DFT results

[rev-vdW-DF2] InGaZnO4 (amorphous, surface OH: 6.9 nm⁻²), band of the symmetric N-C stretch of CH2 bonded to C and N (mixed with the N-Si stretch of SiH2 bonded to N and O; rock of CH3 bonded to C; the lower in wavenumber of 2 such; one mode per cell) at the reacting site before the step O-H* + O-SiH2(NEt2)* → (O)2SiH2* + HNEt2 (earlier: SiH2(NEt2)2 binds at O-H and loses NEt2 as HNEt2), 1.2 nm² cell (remark: one small patch, and a learned potential made the glass): d_avg of the bonds involved in the stretching mode = 1.478 angstrom
[HSE06-D3(BJ)] α-cristobalite SiO2(101) with 4.9 single silanols per nm², band of the Si-O stretch of OH bonded to Si (mixed with the motion of the slab's own bonds; one mode per cell) at the reacting site before the step O-HfCl3* + H2 → O-HfHCl2* + HCl (earlier: HfCl4 binds at O-H and loses Cl as HCl), 1.6 nm² cell: d_avg of the bonds involved in the stretching mode = 1.627 angstrom
[rev-vdW-DF2] otherwise H-terminated Si(110), band of the antisymmetric C-H stretch of CH3 bonded to Si (2 modes per cell) at the reacting site after the step Ga(CH3)3(g) → Ga(CH3)2* + CH3* (at two bonded surface atoms (bare Si and bare Si)), 1.3 nm² cell (remark: the product may have lower forms): d_avg of the bonds involved in the stretching mode = 1.102 angstrom
[PBEsol] hydroxylated α-Al2O3(0001) surface with 15.3 bridging OH groups per nm², band of the Hf-O stretch of OH bonded to Hf (mixed with the motion of the slab's own bonds; 3 modes per cell) at the reacting site before the step O-H* + O-Hf(OH)3* → (O)2Hf(OH)2* + H2O (earlier: HfCl4 binds at O-H and loses Cl as HCl, then H2O replaces the grafted group's Cl with OH, releasing HCl (three times)), 1.4 nm² cell: d_avg of the bonds involved in the stretching mode = 2.000 angstrom
[PBEsol] clean Ir(111) surface, band of the antisymmetric C-H stretch of CH3 bonded to Ga (4 modes per cell) at the reacting site after the step GaMe3 → GaMe2* + Me*, 1.0 nm² cell (remark: the product may have lower forms): d_avg of the bonds involved in the stretching mode = 1.102 angstrom